We ran one-shot HSE06 on r²SCAN+rVV10 orbitals and geometries on a free-standing (100) film of 4 cation layers cut from non-polar orthorhombic (Pbcn) ZrO2 (indexed on a 5.0 × 5.6 × 5.2 Å cell, bare) (remark: not checked against measurements; the Pbcn crystal isn't quite a minimum; the film left that phase as it relaxed, and what it became depends on the search; the k-mesh can miss a band edge) and found that its ionisation energy (mean of both faces) is 8.41 eV, its electron affinity referenced to the mean vacuum level of the two surfaces is 3.23 eV and its calculated band gap Eg (counting any surface states) is 5.18 eV.

When a free-standing (001) slab of polar orthorhombic (Pca21) HfO₂ with 6 cation layers (polar axis c, with 1 × (O²⁻ added on the positive face and O²⁻ taken off on the negative face) per 26 Å² cell, faces named by its polarization as cut) is calculated with one-shot HSE06 on r²SCAN+rVV10 orbitals and geometries (remark: not checked against measurements; the film left that phase as it relaxed, and what it became depends on the search; the k-mesh can miss a band edge), the ionization potential (IP) on the positive-polarization side is 8.19 eV, the VBM depth below the vacuum level of the negative polar face is 8.19 eV, the electron affinity (positive polarization face) is 2.76 eV, the E_vac − E_CBM at the negative polar face is 2.76 eV and the calculated band gap Eg (counting any surface states) is 5.43 eV.

When a free-standing (111) slab of polar orthorhombic (Pca21) Hf₀.₅Zr₀.₅O₂ with 2 cation layers (c-axis polarization, plane-by-plane Hf/Zr alternation, 1×2 surface supercell, 1 extra O²⁻ on the positive surface and as many missing from the negative surface per 91 Å²) is calculated with HSE06 on r²SCAN+rVV10 geometries (remark: not checked against measurements; it may have no barrier to the lower form; only metastable; the k-mesh can miss a band edge), the ionization potential (IP) on the positive-polarization side is 7.27 eV, the VBM depth below the vacuum level of the negative polar face is 6.82 eV, the electron affinity (positive polarization face) is 3.39 eV, the E_vac − E_CBM at the negative polar face is 2.94 eV and the calculated band gap Eg (counting any surface states) is 3.88 eV.